DFT results

Compound  Symmetry  Case  Method  Result
bandylite (Cu[B(OH)$_4$]Cl)  -  (001) surface plane, Cl-terminated, with 4 H beneath  r2SCAN meta-GGA  surface formation energy 0.10 J m⁻²
Hf0.5Mn0.5B2  P6/mmm  random alloy  r2SCAN meta-GGA  mixing energy per atom (ΔE$_{mix}$) 96.2 meV/atom; interaction parameter Ω 1.155 eV per shared site; ρ 8.34 g/cm3; volume expansion relative to Vegard's rule 3.8 %
Nb$_3$Te$_4$ (10$\bar{1}$0) surface  P6$_3$/m  Nb-terminated, with Te beneath and, on the other side, Te-terminated, with 2 Te beneath  r²SCAN+rVV10  avg. surface energy γ$_s$ 0.65 J m⁻²; average tensile surface stress (τ$_{11}$ + τ$_{22}$)/2 0.9 N/m
Zn$_2$SnGeN$_4$  I$\bar{4}$  neutral $\mathrm{V_{Ge}}$, at the Ge-rich extreme  r2SCAN meta-GGA  formation energy E$_f$ 5.86 eV